Simulation summary

formula	space group	functional	average distance between P and its 2 nearest neighbours [Å]	average distance between As and its 2 nearest neighbours [Å]
MgAs$_2$P$_2$	P2$_1$/c, no. 14	HSE06	2.271	2.304